compound & case & theory & remark & shortest bond from adsorbate Cl to surface Hf [Å] & shortest bond from adsorbate Zr to surface O [Å] & shortest hydrogen bond (O-H···Cl, from the surface's H to the acceptor) [Å] & largest change in Zr-Cl bond length on adsorption [Å] \\
\hline
ZrCl4 adsorbed on amorphous HfO2 with 6.7 OH per nm² & coverage 0.84 per nm², intact & r2SCAN+rVV10 & one small patch, and a learned potential made the glass; a bond of the surface opens & 2.62 & 1.94 & 2.07 & 0.332 \\